{"formula": "orthorhombic Ag2CdGeSeTe3", "sg": "Ama2", "xc": "GGA-PBEsol", "V/N [Å^3/atom]": 29.7}
{"formula": "Sc6RuTe2", "sg": "P31m", "case": "Se substituting for Te, 1 in 6", "xc": "GGA-PBEsol", "near-Fermi-level density of states (DOS, window half-width ≈ 0.4 eV) [states/eV per atom]": 0.961}
{"formula": "monoclinic dibarium trisilicate (Ba2Si3O8)", "sg": "P21/c", "case": "(100)-oriented surface, t_film = 12.4 Å", "xc": "DFT-LDA", "E_vac − E_VBM [eV]": 5.59}
{"formula": "Ti2NiAl", "sg": "I4/mmm", "case": "(100) surface, 4.1 Å film", "xc": "HSEsol", "near-Fermi-level density of states (DOS, window half-width ≈ 0.2 eV) [states/eV per atom]": 0.689}